Calculated properties

crystal  space group  case  theory  remark  result  lab value
InGaSSe  R3m  isolated sheet, 2 monolayers  DFT (LDA)  doubtful  conduction band minimum below the vacuum level 4.73 eV  -
ordered NbS1.5Se0.5  P3m1  -  PBE+D3(BJ)  -  lattice parameter a 3.328 Å; unit-cell parameter c 11.68 Å  -
rock-salt HfN  Fm-3m  -  DFT (PBEsol)  -  Poisson's ratio νH in the Hill approximation 0.252; longitudinal sound speed in the polycrystalline material 6.043 km s⁻¹; transverse acoustic velocity vT in polycrystalline form 3.478 km s⁻¹; θD from elastic constants 510.9 K  Poisson's ratio = 0.25 (cubic), Debye temperature = 421 K (B1, calorimetric, computed per mole of metal atoms, not per mole of all atoms, low-temperature specific heat)
ordered Sn0.5Ge0.5S  Pmn2_1  -  rev-vdW-DF2  -  lattice parameter a 3.852 Å; unit-cell parameter b 10.93 Å; unit-cell parameter c 4.321 Å  -
ReAl6  Cmcm  Ga substituting for Al (site 2 of 3), 1 in 24  DFT (r2SCAN)  doubtful: it includes the strain energy of another functional's geometry  energy of substitution 0.13 eV  -
MnRh  Pm-3m  (110) slab, film thickness 16.9 Å  DFT (PBEsol)  -  net spin moment 2.04 Bohr magnetons per atom  -
InBiSb6Te12  Pm  -  PBE+D3  -  ω_max(Γ) of the simulation cell 166.0 cm⁻¹; enthalpy of mixing ΔH_mix from the R3m end members BiSb3Te6 and InSb3Te6 -0.478 meV atom⁻¹  -
TiSi  -  (100) film, about 10 Å thick, with Al for the outermost Si  DFT (PBEsol)  -  vacuum work function 3.39 eV  -
NiSn  Pnma  -  DFT (PBEsol)  -  lattice parameter a 5.898 Å; unit-cell parameter b 3.795 Å; unit-cell parameter c 5.786 Å; mass density 9.100 g/cm³; ⟨dNN⟩ 2.523 Å; smallest interatomic separation 2.523 Å  -
NbMoS4  -  isolated sheet  DFT (PBE)  -  vacuum work function 5.99 eV  -
Si2CGe  R3m  -  PET-MAD-S 1.6 (machine-learned potential)  -  enthalpy of formation 0.33 eV per atom  -
Pb2Si4C3Ge3  Cm  -  PET-OMat-S (machine-learned potential)  -  enthalpy of formation 0.45 eV per atom  -
AsAlO3  R3m  -  DFT (PBE)  -  lattice parameter a 5.351 Å; unit-cell parameter c 7.013 Å; mass density 4.293 g/cm³; ⟨dNN⟩ 1.853 Å; average distance from As to its 3 nearest neighbors 1.860 Å  -
WMoS3Te  Pm  -  PET-OMat-S+D3(BJ) (machine-learned potential)  -  lowest Γ-point phonon frequency excluding acoustic modes (imaginary reported as negative) 121.5 cm⁻¹  -
L12 Ni3Fe  Pm-3m  point defect Zn_Fe, dopant: Zn, 12.5%  DFT (PBE)  -  lattice parameter a 3.550 Å; mean dopant–neighbour distance over the 12 closest atoms 2.536 Å; change in average atomic volume 0.396 %  -
Sn3Ge2Si  P3m1  point defect N_Si, sublattice concentration 1/4  DFT (PBE)  -  density of states N(E) averaged over approximately EF ± 0.4 eV 0.195 states/eV per atom  -
GaBAsSb  R3m  -  PBE+D3(BJ)  -  calculated direct band gap 0.798 eV  -
CsRbLiInCl6  F-43m  -  MACE-MPA-0 (machine-learned potential)  -  θD from elastic constants 172.0 K  -
BiSb3Te6  Pm  -  DFT (LDA)  doubtful: it includes the strain energy of another functional's geometry  enthalpy of mixing ΔH_mix from the R-3m end members Bi2Te3 and Sb2Te3 1.519 meV atom⁻¹  -
PbBr2  R-3m  isolated sheet, 1-layer slab  HSE06@PBE  -  VBM depth below vacuum 7.63 eV  -
h-ZrRuP  P-62m  (10-10) slab, film thickness 22.2 Å  MACE-MPA-0 (machine-learned potential)  -  γ_surf 1.99 J m⁻²  -
alpha-cristobalite SiO2  P4_12_12  point defect H_i^0, periodic cell with 24 atoms  DFT (PBEsol)  -  total spin magnetic moment of the cell 1 μ_B; maximum atom-resolved spin moment 0.252 μ_B  -
SnPtS4  Imma  point defect S_Pt^0, 24-atom cell, μi = μi(pure element)  DFT (PBEsol)  -  ΔEf 2.62 eV  -
Nb6AlAs  Pm-3  point defect Ge_As, sublattice concentration 1/4  DFT (PBEsol)  -  density of states N(E) averaged over approximately EF ± 0.4 eV 1.025 states/eV per atom  -
Mg4PbP2As2  P4/mmm  neutral Mg-on-Pb antisite, 36-atom cell  DFT (r2SCAN)  -  average nearest-neighbor outward relaxation at the defect site -0.038 Å; largest displacement of a host atom 0.179 Å  -
TaMoO4  P21/c  (001) surface, 5.0 Å film  DFT (r2SCAN)  -  vacuum work function 5.23 eV  -
BN  P-6m2  isolated sheet, 3 monolayers  DFT (LDA)  -  cleavage energy 0.16 J m⁻²  -
KBe2BO3F2  R32  Zn substituting for B, 1 in 4  DFT (PBEsol)  -  total spin magnetic moment of the cell 1 μ_B; maximum atom-resolved spin moment 0.256 μ_B  -
MgAgAs-type ScAuSn  -  point defect Ti_Sc, sublattice concentration 1/8  r2SCAN+rVV10  doubtful  calculated widest gap in the density of states around EF 0.224 eV  -
CuAu-type NiPt  -  -  DFT (LDA)  doubtful: it includes the strain energy of another functional's geometry  enthalpy of formation -0.03 eV per atom  Pt0.5Ni0.5 (alloy, Fm-3m): formation enthalpy = -9.264 kJ/mol (298 K, solid solution, from solid Pt and Ni)
W2Mo  C2/m  (110) slab, film thickness 9.0 Å  DFT (PBEsol)  -  density of states N(E) averaged over approximately EF ± 0.2 eV 0.820 states/eV per atom  -
2H-SnS2  P-3m1  sheet, 4 layers  PBE0@PBE  -  calculated band gap Eg 2.76 eV  SnS2 (P-3m1): band gap = 2.27 eV (monolayer)